At the DFT-HSE06 level, the vacancy–fluorine complex (v_Si–F_i) in 4H-SiC (on the hexagonal site of Si, net spin 1 μB at charge 0 and 2 μB at charge -1) (remark: the spin is unsure; may be a broken-symmetry spin state; such values missed their lab check) shows a ΔE_rel at q = 0, initial geometry q = -1 of 0.35 eV, a Huang–Rhys S of the final charge state 0 after a vertical transition at the geometry of charge state -1 of 6.7, an accepting-mode phonon energy ħΩ for charge state 0, along the 0/-1 configuration coordinate of 43 meV, a ΔE_rel at q = -1, initial geometry q = 0 of 0.25 eV, a Huang–Rhys S of the final charge state -1 after a vertical transition at the geometry of charge state 0 of 5.3 and an accepting-mode phonon energy ħΩ for charge state -1, along the 0/-1 configuration coordinate of 36 meV.
According to DD-r2SCAN, the platinum interstitial in α-Al2O3 (space group R-3c, no. 167) (net spin 1 μB at charge -1 and 0 μB at charge -2, in a metastable form at charge -1) (remark: one charge is never the lowest (negative U); such values missed their lab check) has a ΔE_rel at q = -1, initial geometry q = -2 of 1.90 eV and a ΔE_rel at q = -2, initial geometry q = -1 of 2.62 eV.
At the DD-r2SCAN level, a bismuth atom occupying an yttrium lattice site in C-type Y2O3 (on the Y site with 6 O neighbours at a mean 2.28 Å, net spin 0 μB at charge -2 and 1 μB at charge -3, in a metastable form at charge -3) (remark: one charge is never the lowest (negative U); such values missed their lab check) shows a ΔE_rel at q = -2, initial geometry q = -3 of 1.63 eV, a Huang–Rhys S of the final charge state -2 after a vertical transition at the geometry of charge state -3 of 64, an accepting-mode phonon energy ħΩ for charge state -2, along the -2/-3 configuration coordinate of 22 meV and an accepting-mode phonon energy ħΩ for charge state -3, along the -2/-3 configuration coordinate of 20 meV.
At the DFT-r2SCAN level, an oxygen atom occupying a nitrogen lattice site in aluminum nitride (AlN) (net spin 1 μB at charge 0 and 0 μB at charge -1) (remark: one charge is never the lowest (negative U); from an extrapolated curve; such values missed their lab check) shows a ΔE_rel at q = -1, initial geometry q = 0 of 1.25 eV.